r2SCAN meta-GGA run on Ta2N (P-31m), one P atom captured by the Ta monovacancy (remark: not checked against measurements; the lowest interstitial has a host atom off its site, which may take a high barrier to reach; in the undisturbed crystal it would dissolve less, bind to vacancies more strongly and perhaps move faster) finished: common logarithm of the vacancy content per matrix atom that puts half of the P in P–vacancy complexes at 100 °C = -32.8, common logarithm of the vacancy content per matrix atom that puts half of the P in P–vacancy complexes at 400 °C = -18.4, common logarithm of the vacancy content per matrix atom that puts half of the P in P–vacancy complexes at 800 °C = -11.8